{"compound": "HfO2", "space_group": "Pca21", "system": "F on O's site next to N on O's site, charge -1, spin 1/2, on the O site with 3 Hf at a mean 2.10 Å and the O site with 4 Hf at a mean 2.18 Å, about C1 symmetry, nucleus: N with 4 Hf at 2.09 to 2.20 Å, part of the defect, 4.64 Å from the atom with the most spin", "method": "r²SCAN on HSE06 geometries", "remark": "this charge is never the stable one; the electron may be partly the host's own; in a test radical the isotropic part was over 25% off the all-electron value", "¹⁴N Fermi contact hyperfine constant [MHz]": -0.03, "¹⁴N dipolar HFCC A_dip (A∥ = A_iso + 2A_dip) [MHz]": 0.03}